Calculated properties

Task: estimate the LDA result for a neutral S_P center in cubic Cu₃PS₄ [P4̄3m] (32-atom cell, from the pure elements) (remark: doubtful: it includes the strain energy of another functional's geometry).
Answer: formation energy E_f 1.62 eV

Task: estimate the optB88-vdW result for a neutral V_Ga center (5-fold site) in orthorhombic SrZnGa₂Sn [Imm2] (25-atom cell, from the pure elements) (remark: doubtful: it includes the strain energy of another functional's geometry).
Answer: formation energy E_f 0.70 eV